| Compound | Symmetry | System | Theory | Surface energy σ [J/m^2] |
|---|---|---|---|---|
| Ti5RhSb2 | I4/mcm | (101) surface, 9.2 Å film | PBEsol | 1.7 |
| KNaEuNbO5 | P4/nmm | (100)-oriented surface, d_slab = 8.5 Å | PBEsol | 0.7 |